At the r2SCAN ΔSCF level, a Ti atom (bonded to 1 O at 1.89 Å and 6 N at 2.07 to 2.33 Å; bonded to the added O; 2.1 Å into the electrode from the electrode's outer plane) at interstitial O (3.2 Å into the electrode from the electrode's outer plane) in a stack of amorphous HfO2 between TiN(001) electrodes (remark: atoms' shifts narrowly missed their lab check; one small model of the interface; the stack has a lower, rebuilt form) shows a defect-induced shift in the Ti 2p binding energy of the same atom of 0.26 eV. According to r2SCAN ΔSCF, Sc on Ti's site in anatase TiO2 in I41/amd (charge -1, atom: Ti with 6 O at 1.91 to 2.01 Å, 3.1 Å from the defect) (remark: such values missed their lab check, which had only other elements) has a Ti 2p core-level shift relative to the perfect crystal of -0.14 eV, an initial-state contribution to the Ti 2p core-level shift relative to the perfect crystal of -0.19 eV and a final-state term of the Ti 2p CLS (referenced to the defect-free bulk) of 0.05 eV.